First-principles data

When Mg₄Pt₃AuGa₂ in C2, no. 5 (biaxial ε∥ = +1%, (001) plane) is calculated with DFT (r2SCAN), the lattice constant a is 8.955 Å, the lattice constant b is 5.537 Å, the lattice constant c is 8.221 Å, the density is 9.447 g/cm³, the mean distance to the nearest neighbour is 2.607 Å and the shortest distance from Mg to its first shell of neighbours is 2.767 Å.

We ran DFT (PBEsol) on LaCu2ZnHg in F222 and found that its density is 9.354 g/cm³, its mean distance to the nearest neighbour is 2.631 Å, its mean distance from Zn to its 4 nearest neighbours is 2.626 Å and its mean distance from Hg to its 4 nearest neighbours is 2.626 Å.

We ran hybrid DFT (HSE06) on Ca₂AuIn₃ in Cm, no. 8 and found that its calculated band gap is 0.00 eV.

When Nb₃Pd₂ in I4/mmm, no. 139 is calculated with hybrid DFT (HSE06), the calculated band gap is 0.00 eV.